DFT results

1. Sn$_3$Ti$_2$O$_{10}$ (Cmm2, orthorhombic): r2SCAN average Bader volume of Ti 6.9 Å³, average Bader volume of Sn 9.8 Å³, average Bader volume of O 12.8 Å³